First-principles data

Q: What does r2SCAN give for tetragonal Al$_{3}$Li (100) (space group I4/mmm) (film 12.1 angstroms in thickness)?
A: The WF is 4.14 eV.